Computed values

r2SCAN+rVV10 run on hydrogenated amorphous silicon carbonitride (SiCN:H) with 21% H (modelled as Si46N32C26H28), reaction Si-C + H2O → Si-OH + H-C of one molecule with one Si-C bond, at one 1.92 Å bond picked for a low transition state, with the attacked Si bonded to 2 N and 2 C, and the leaving C to 1 H and 3 Si at angles of 84°, 111° and 113° to the bond, in the product (remark: the glass is a bond-switching model) finished: distance from the attacked Si to the leaving C = 3.30 Å, distance from the attacked Si to the molecule's O = 1.62 Å, distance from the molecule's O to the transferred H = 2.18 Å, distance from the leaving C to the transferred H = 1.08 Å
r2SCAN+rVV10 run on amorphous organosilica (SiCOH) with a quarter of its siloxane linkages replaced by Si-CH2-Si (represented by Si32C16O48H32), reaction Si-C + H2O → Si-OH + H-C of one molecule with one Si-C bond, at one 1.87 Å bond picked for a low product, with the attacked Si bonded to 2 O and 2 C, and the leaving C to 2 H and 2 Si at angles of 107°, 111° and 116° to the bond, in the product (remark: the glass is a bond-switching model) finished: distance from the attacked Si to the leaving C = 3.54 Å, distance from the attacked Si to the molecule's O = 1.63 Å, distance from the molecule's O to the transferred H = 2.47 Å, distance from the leaving C to the transferred H = 1.09 Å
r2SCAN+rVV10 run on OSG network (SiCOH) of composition Si27C18O45H54 with 1.5 silicon atoms per CH3 group, reaction Si-CH3 + HF → Si-F + CH4 of one molecule with one Si-CH3 bond, at one 1.83 Å bond picked as typical, with the attacked Si bonded to 3 O and 1 C, and the leaving C to 3 H and 1 Si at angles of 108°, 111° and 113° to the bond, with the molecule beside it, before it reacts (remark: the glass is a bond-switching model) finished: distance from the attacked Si to the leaving C = 1.83 Å, distance from the attacked Si to the molecule's F = 4.08 Å, distance from the molecule's F to the transferred H = 0.95 Å, distance from the leaving C to the transferred H = 5.17 Å
r2SCAN+rVV10 run on a-SiC:H (42 at.% H, Si40C44H60), reaction Si-C + H2 → Si-H + H-C of one molecule with one Si-C bond, at one 1.97 Å bond picked for a low transition state, with the attacked Si bonded to 3 C and 1 Si, and the leaving C to 2 H and 2 Si at angles of 103°, 110° and 130° to the bond, in the product (remark: the glass is a bond-switching model) finished: distance from the attacked Si to the leaving C = 3.06 Å, distance from the attacked Si to the molecule's attacking H = 1.47 Å, distance from the molecule's attacking H to the transferred H = 2.37 Å, distance from the leaving C to the transferred H = 1.09 Å
r2SCAN+rVV10 run on amorphous hydrogenated silicon carbonitride (a-SiCN:H) containing 39 at.% hydrogen (Si36N22C28H54 model), reaction Si-C + HCl → Si-Cl + H-C of one molecule with one Si-C bond, at one 1.85 Å bond picked as typical, with the attacked Si bonded to 1 H, 1 N and 2 C, and the leaving C to 1 H and 3 Si at angles of 106°, 110° and 116° to the bond, with the molecule beside it, before it reacts (remark: the glass is a bond-switching model) finished: distance from the attacked Si to the leaving C = 1.85 Å, distance from the attacked Si to the molecule's Cl = 4.50 Å, distance from the molecule's Cl to the transferred H = 1.30 Å, distance from the leaving C to the transferred H = 4.54 Å
r2SCAN+rVV10 run on amorphous SiOCN with 11% H (modelled as Si40O40N18C10H14), reaction Si-C + H2O → Si-OH + H-C of one molecule with one Si-C bond, at one 1.88 Å bond picked as typical, with the attacked Si bonded to 2 O, 1 N and 1 C, and the leaving C to 4 Si at angles of 105°, 111° and 122° to the bond, in the product (remark: the glass is a bond-switching model; other bonds change too) finished: distance from the attacked Si to the leaving C = 2.85 Å, distance from the attacked Si to the molecule's O = 1.67 Å, distance from the molecule's O to the transferred H = 2.38 Å, distance from the leaving C to the transferred H = 1.08 Å
r2SCAN+rVV10 run on organosilicate glass (SiCOH) with CH3/Si = 1 (Si22C22O33H66 model), reaction Si-CH3 + HCl → Si-Cl + CH4 of one molecule with one Si-CH3 bond, at one 1.85 Å bond picked for a low transition state, with the attacked Si bonded to 2 O and 2 C, and the leaving C to 3 H and 1 Si at angles of 111°, 111° and 113° to the bond, with the molecule beside it, before it reacts (remark: the glass is a bond-switching model) finished: distance from the attacked Si to the leaving C = 1.85 Å, distance from the attacked Si to the molecule's Cl = 4.21 Å, distance from the molecule's Cl to the transferred H = 1.30 Å, distance from the leaving C to the transferred H = 3.06 Å
r2SCAN+rVV10 run on a-SiBCN containing 8 at.% H (Si28B24N54C8H10 cell), reaction Si-C + H2O → Si-OH + H-C of one molecule with one Si-C bond, at one 2.01 Å bond picked as typical, with the attacked Si bonded to 2 N and 2 C, and the leaving C to 4 Si at angles of 91°, 115° and 117° to the bond, with the molecule beside it, before it reacts (remark: the glass is a bond-switching model) finished: distance from the attacked Si to the leaving C = 2.16 Å, distance from the attacked Si to the molecule's O = 1.77 Å, distance from the molecule's O to the transferred H = 0.97 Å, distance from the leaving C to the transferred H = 2.07 Å
r2SCAN+rVV10 run on organosilicate glass (SiCOH) with one methyl group to three Si (modelled as Si30C10O55H30), reaction Si-CH3 + HF → Si-F + CH4 of one molecule with one Si-CH3 bond, at one 1.83 Å bond picked as typical, with the attacked Si bonded to 3 O and 1 C, and the leaving C to 3 H and 1 Si at angles of 110°, 111° and 112° to the bond, with the molecule beside it, before it reacts (remark: the glass is a bond-switching model) finished: distance from the attacked Si to the leaving C = 1.83 Å, distance from the attacked Si to the molecule's F = 3.57 Å, distance from the molecule's F to the transferred H = 0.95 Å, distance from the leaving C to the transferred H = 2.93 Å